DFT results

Mg-In-Sc-Ni compound MgInSc₂Ni (space group Cmcm) | DFT-PBEsol | density of states within about 0.4 eV of the Fermi level: 0.600 states/eV per atom | highest zone-centre vibration of the computed cell: 261.6 cm⁻¹
strontium stannate (space group R-3c) | DFT-PBEsol | lowest optical phonon at the zone centre (negative if imaginary): -28.84 cm⁻¹
InAl2B2N5 (space group Imm2), +3% uniaxial strain along [001], other dimensions held | DFT-HSE06 (remark: without LO-TO splitting) | highest zone-center phonon: 940 cm-1
roquesite (copper indium sulfide), -3% biaxial strain parallel to (100), zero out-of-plane strain | WC (remark: doubtful: the gap is so narrow that the bands may be crossed or inverted) | theoretical band gap: 0.13 eV [measured: unstrained CuInS2 (tetragonal, I-42d): band gap = 1.5 eV (direct)]
Sn2ZnO3 (space group C2/m) | DFT-PBEsol | bulk modulus: 48 GPa
In₃AgSb₂Te₂ (space group P-4m2) | r2SCAN+SOC | volume: 34.7 Å³/atom
AlBNP (space group Pmm2) | OFR2 | density of states within about 0.2 eV of the Fermi level: 0.164 states/eV per atom | mean Fermi velocity: 8.347 10⁵ m/s
Nb-Mo compound NbMo₃ (space group Fm-3m) | DFT-HSE06 | bulk modulus: 264 GPa